| Crystal | Space group | Functional | Result |
|---|---|---|---|
| monoclinic PtNi₂ | Cm | HSE06 | calculated E_gap 0.00 eV |
| BaIn4Ga | Cmcm | r2SCAN | plasma energy ħω_p 4.58 eV; rms electron group velocity at EF 7.07 ×10⁵ m/s; bulk resistivity × electron mean free path 18.1 ×10⁻¹⁶ Ω m²; ħω_p,min 4.14 eV; largest principal value of ωp 4.88 eV; resistivity–mean free path product along the best axis 16.9 ×10⁻¹⁶ Ω m² |
| cubic IrMgLiH₆ | P-43m | r2SCAN+SOC | spin-splitting energy ΔE (VB) 53 meV; conduction-band split-off energy 0.002 eV; spin-orbit-induced spin splitting in the conduction band 0.00 meV |
| triclinic MnLiBr₄ | P-1 | r2SCAN+U+rVV10 | dNN(Mn–Br) 2.47 Å; dNN(Li–Br) 2.63 Å |